DFT results

Task: estimate the HSE result for a tantalum dopant on a scandium site (Ta_Sc) in GaNiPdSc (F4̄3m) (1 in every 8 substituted).
Answer: D(E) averaged from about 0.4 eV below to about 0.4 eV above EF 0.427 states/eV per atom

Task: estimate the HLE17 result for iron trialuminide(001) (P4₂/mnm) (t_film = 12.6 Å).
Answer: ionisation energy 4.57 eV

Task: estimate the GGA-PBEsol result for Mn substituting for Ni in Ti3NiGe2Si2 (Pm) (1 in 4).
Answer: substitution energy E_sub 0.52 eV

Q: What does r²SCAN give for the (001) surface of Sc2Ti2CBi2 (I4/mmm) (14.9 Å film)?
A: The calculated band gap is 0.00 eV.

Q: What does GGA-PBEsol give for a silicon dopant on a molybdenum site (Si_Mo) in wolframite-type nickel molybdate (1 in every 4 substituted) (remark: not the ground state)?
A: The net magnetic moment of the simulation cell (spin only) is 6 μB and the largest single-site spin moment (m_max) is 1.305 μB.

Task: estimate the HISS result for Ba₂Zn₂SiSn(112̄0) (P6̄m2) (t_film = 6.7 Å) (remark: doubtful).
Answer: calculated band gap 0.22 eV

Q: What does MS-B86bl give for In₂SbTe (P4/mmm)?
A: The D(E) averaged from about 0.2 eV below to about 0.2 eV above EF is 0.335 states/eV per atom and the Fermi-surface average of vF is 10.04 10⁵ m/s.

Task: estimate the MACE-MPA-0 (machine-learned potential) result for Pd2Ni3 (Pm).
Answer: elastic Debye temperature θD 351.1 K

Task: estimate the HSE result for Mg5Ni (P-62m).
Answer: D(E) averaged from about 0.4 eV below to about 0.4 eV above EF 0.330 states/eV per atom

Q: What does GGA-PBEsol give for Ga₃Co₂ (P3̄m1)?
A: The C33 is 331.4 GPa, the C44 is 66.27 GPa and the Poisson's ratio (Voigt–Reuss–Hill average) is 0.293.

Task: estimate the PET-MAD-S 1.6 (machine-learned potential) result for a neutral iridium-site vacancy (V_Ir) in CuIrCa₂N (P4/mmm) (relative to the pure elements, supercell of 30 atoms).
Answer: formation energy E_f 2.09 eV

Task: estimate the HSE12s result for AlB₂PAs₂(100) (Imm2) (t_film = 8.8 Å).
Answer: calculated band gap 1.30 eV

Q: What does PET-MAD-S 1.6 (machine-learned potential) give for a neutral zirconium-site vacancy (V_Zr) (site 2 of 4) in Zr₂B (R3m) (in the zirconium-rich limit, using a cell of 24 atoms)?
A: The formation energy E_f is 4.03 eV.

In experiments on ReI3 (phase not stated), the formation enthalpy is -10 kJ/mol, or -0.0259 eV/atom (single crystal, 298 K).
Q: What does HSE give for rhenium triiodide (P2₁/m) (remark: doubtful: it includes the strain energy of another functional's geometry)?
A: The formation energy per atom is -0.19 eV/atom.

Q: What does MS-PBEl give for GaInMg₂Ba (I4mm)?
A: The D(E) averaged from about 0.4 eV below to about 0.4 eV above EF is 0.510 states/eV per atom.

Q: What does HSE give for Bi₂AsS₂ (C2/m)?
A: The a-axis lattice constant is 10.95 Å, the b-axis lattice constant is 4.060 Å, the unit-cell parameter c is 12.84 Å and the conventional-cell β is 113.0 °.

Task: estimate the HSE result for AlIr₂Mo(110) (P4/mmm) (t_film = 4.0 Å).
Answer: calculated band gap 0.00 eV

Task: estimate the GGA-PBEsol result for a (100)-oriented film of Rh₃Cr (about 8 Å thick, with gallium in place of the outermost chromium).
Answer: D(E) averaged from about 0.2 eV below to about 0.2 eV above EF 1.177 states/eV per atom, spin polarization around the Fermi energy 20.95 % and largest single-site spin moment (m_max) 1.143 μB

Task: estimate the LDA result for Ir substituting for Ga (site 2 of 2) in gamma-GaSe (R3m) (1 in 14).
Answer: net magnetic moment of the simulation cell (spin only) 1.998 μB and largest single-site spin moment (m_max) 0.829 μB

Task: estimate the HSE result for a neutral cobalt-on-yttrium antisite defect (Co_Y) (17-fold site) in Al₉Co₂Y₃ (C2/m) (28-atom simulation cell).
Answer: D(E) averaged from about 0.4 eV below to about 0.4 eV above EF 0.403 states/eV per atom

Q: What does r²SCAN give for CuFeZr₃(100) (C2/m) (t_film = 3.9 Å)?
A: The surface formation energy is 1.83 J/m2.

When Cd0.75Hg0.25Te (alloy, F-43m) is measured, the optical gap is 1.03 eV (film, electrodeposited, annealed at 300 C, optical absorption).
Task: estimate the DSH result for Cd3HgTe4 (P3m1).
Answer: calculated largest spacing between adjacent energy levels near the Fermi level 1.187 eV and calculated HOMO-LUMO gap 1.187 eV

Q: What does r²SCAN give for neutral interstitial fluorine (Fᵢ) in NiRb₂F₅ (P4/mmm) (32-atom simulation cell)?
A: The calculated largest spacing between adjacent energy levels near the Fermi level is 0.716 eV and the calculated HOMO-LUMO gap is 0.000 eV.

Task: estimate the WC result for a (001)-oriented film of HgCdTe₂ (thickness ≈ 12 Å, indices referred to the ordered cell, Se substituted for the outermost Te).
Answer: ionisation energy 4.94 eV

Task: estimate the rev-vdW-DF2 result for AgCuPt₃Ti (Pm) (remark: doubtful: it includes the strain energy of another functional's geometry).
Answer: E_mix (ref. TiPt₃Ag₂ and TiPt₃Cu₂, both Cmmm) 17.77 meV per atom

Q: What does r²SCAN give for NdSF(001) (P4/nmm) (t_film = 6.8 Å)?
A: The EA is 5.42 eV.

Q: What does HSE give for Pt₈Hf(100) (I4/mmm) (t_film = 12.6 Å)?
A: The calculated band gap is 0.00 eV.

Q: What does GGA-PBEsol give for a neutral magnesium-site vacancy (v_Mg) (site 1 of 3) in VMg₅O₆ (C2/m) (36-atom simulation cell)?
A: The net magnetic moment of the simulation cell (spin only) is 7 μB and the largest single-site spin moment (m_max) is 1.868 μB.

Task: estimate the GGA-PBEsol result for a (110) film of CaYIr (about 7 Å thick, with Mg for the outermost Ca).
Answer: mean NN distance 2.771 Å, vertical distance between the top and bottom atoms 4.441 Å and distance from a substituent to the closest unsubstituted atom of the slab 2.757 Å

Task: estimate the BEEF-vdW result for In₈Cu₂AgNi (C222).
Answer: D(E) averaged from about 0.4 eV below to about 0.4 eV above EF 0.396 states/eV per atom

Task: estimate the r²SCAN result for TaTi₃C (C2/m).
Answer: a-axis lattice constant 9.676 Å, b-axis lattice constant 4.248 Å and unit-cell parameter c 8.164 Å

Task: estimate the GGA-PBEsol result for a tin dopant on a platinum site (Sn_Pt) in L12 InPt₃ (1 in every 24 substituted).
Answer: D(E) averaged from about 0.4 eV below to about 0.4 eV above EF 0.520 states/eV per atom